BiLaBaO4 (Imma) / r2SCAN / elastic constant C44: 38.0 GPa / elastic constant C55: 31.9 GPa / elastic constant C66: 15.8 GPa
Co4As3S5 (R3) / r2SCAN / average Bader charge of Co: 0.51 e / average Bader charge of As: 0.19 e / average Bader charge of S: -0.52 e
AgKSeO4 (P31c) / HSE06 / calculated E_gap: 3.74 eV
ULaKS4 (Imma) / r2SCAN+rVV10 / average Bader charge of K: 0.83 e / average Bader charge of La: 1.94 e / average Bader charge of U: 2.15 e / average Bader charge of S: -1.23 e
In12ZnCa3 (P4/mmm) / r2SCAN / 450 nm reflectance: 82 % / 550 nm reflectance: 85 % / 633 nm reflectance: 86 % / 650 nm reflectance: 85 %
Ba2SrWO6 (I4/m) / r2SCAN / Bader volume averaged over Ba sites: 23.9 Å³ / Bader volume averaged over Sr sites: 15.4 Å³ / Bader volume averaged over W sites: 8.5 Å³ / Bader volume averaged over O sites: 14.4 Å³
CeRu2P2 (I4/mmm) / r2SCAN / abs. cross section per particle volume (small sphere in water, 400–700 nm): 14 μm²/μm³ / abs. cross section per particle volume (small sphere in water, 700–1350 nm): 4.1 μm²/μm³
ZrBaSeS2 (P4/mmm) / r2SCAN+rVV10 / formation energy from the elements: -2.04 eV/atom